| compound | system | method | Pb-O(carboxy) bond length [Å] | Pb–N(amine) distance [Å] |
|---|---|---|---|---|
| [Pb(C$_2$H$_4$NO$_2$)$_2$] (solvent: water) | distorted seesaw, singlet, ligand bound by 2 amine N and 2 carboxyl O; ligand, in any protonation state: glycinate | B3LYP-D4/C-PCM with no outer waters | 2.487 | 2.491 |